Simulation summary

RPBE//rev-vdW-DF2 predicts that CH3CH* dissociating to CH3* + CH* on Mo/Si-terminated tetragonal MoSi2 (110) (remark: not checked against measurements) has an energy of reaction with all species adsorbed separately of -0.31 eV. RPBE//rev-vdW-DF2 gives CH3CH(a) → CH3C(a) + H(a) on the Ir(100) facet (remark: not checked against measurements) an energy of reaction with all species adsorbed separately of -0.74 eV. rev-vdW-DF2 gives the reaction Cu(iPr-amd)* + H* → Cu* + HiPr-amd* on Al/Cu-terminated η2-CuAl(001) (axes b < c < a) (HiPr-amd: N,N'-diisopropylacetamidine, iPr-amd: N,N'-diisopropylacetamidinate) (remark: this method puts whole depositions too far uphill) an energy of reaction with all species adsorbed separately of 0.21 eV. optB88-vdW//rev-vdW-DF2 gives AlF2(a) → AlF(a) + F(a) on the Rh(100) facet (remark: this method puts whole depositions too far uphill) an energy of reaction with all species adsorbed separately of 0.52 eV. RPBE//rev-vdW-DF2 gives the reaction Al(C2H5)2(Cp)* → Al(C2H5)2* + (Cp)* on Al-terminated NiAl(100) (remark: this method puts whole depositions too far uphill; an adsorbate's ring lies on the surface, and has nearly left its metal) an energy of reaction with all species adsorbed separately of -0.84 eV. rev-vdW-DF2//r2SCAN+rVV10 gives the reaction SiH2Cl* → SiHCl* + H* (decomposition of an adsorbed fragment; the group's H moves to a surface Si atom that is three or more bonds from its site, and its Si atom bonds to a surface Si atom that is two bonds from its site) at the two atoms of one dimer (Si-SiH2Cl and Si-Cl) on otherwise clean Si(001)-2×1, strained by −1.5% in its plane (2.29 nm² cell) (remark: not checked against measurements; a bare dimer is flat rather than buckled in some state; the reference surface relaxed to a lower form) a net energy change on reaction, ΔE of -0.19 eV and an energy of reaction to the product, lowest-energy site found of -0.79 eV. optB88-vdW//rev-vdW-DF2 gives the elementary step SiCl2I2* + * → SiCl2I* + I* on Mo5Si3(110) with Si termination (remark: not checked against measurements) an energy of reaction with all species adsorbed separately of -1.84 eV. rev-vdW-DF2//r2SCAN+rVV10 gives the reaction ZrCl4 → ZrCl3* + Cl* (dissociative adsorption) on bare alpha-quartz SiO2 (0001) with bridging-oxygen (siloxane) termination (calculated in a cell of 1.44 square nanometers) (remark: not checked against measurements; another bond may react more easily; may be largely strain) a reaction energy relative to the separated reactants of 3.33 eV. optB88-vdW//rev-vdW-DF2 predicts that the reaction Zr(C2H5)Cl3* → Zr(C2H4)Cl3* + H* on Al-terminated D023-ZrAl3(110) (remark: this method puts whole depositions too far uphill) has an energy of reaction with all species adsorbed separately of -0.04 eV. RPBE//rev-vdW-DF2 gives Al/Ru-terminated RuAl(110): AlH2(N(CH3)3)* -> AlH2* + N(CH3)3* (remark: this method puts whole depositions too far uphill) an energy of reaction with all species adsorbed separately of 0.69 eV. rev-vdW-DF2//r2SCAN+rVV10 predicts that the etch step (*Si)GeCl3 + Cl(g) → *Si• + GeCl4(g) (Cl• breaking the last Ge-Si back bond, from the Ge side; once the site has reacted with 2 Cl2) on Si0.5Ge0.5(100)-(2×1), with one Cl on each dimer atom (site with one Ge atom initially bonded to three Cl (2.17, 2.17, 2.17 Å) and one Si (2.52 Å), 1.22 nm² surface cell) (remark: not checked against measurements; includes the strain of a crowded layer; its electronic state is in doubt; one random arrangement of the alloy; without the halogen atom's spin-orbit coupling) has an energy of reaction from the isolated reactants to the adsorbed products, without desorption of -3.50 eV. rev-vdW-DF2//r2SCAN+rVV10 predicts that the reaction CH3Cl(g) → CH3* + Cl* (dissociative adsorption) at two neighbouring atoms of a step's edge (bare Si and bare Si) on stepped 4H-SiC(000-1) surface with bilayer steps, H-terminated except at the reaction site (cell cross-section 2.62 nm² parallel to the surface) (remark: not checked against measurements; a structure isn't fully relaxed; its electronic state is in doubt) has a reaction energy relative to the separated reactants of -4.50 eV. HSE06-D3(BJ)//r2SCAN+rVV10 with a ωB97M-V cluster correction predicts that the etch step (*Ge)GeI3 → *GeI + GeI2(g) (GeI2 leaving; once the site has reacted with 2 HI) on Ge(100)-(2×1), with one H on each dimer atom (1.28 nm² cell) (remark: r2SCAN+rVV10 missed its lab check on desorption; may include the relief of strain in an etched pit) has a reaction energy ΔE with the products at infinite separation of 1.08 eV and an E_des of the gaseous product of 0.83 eV.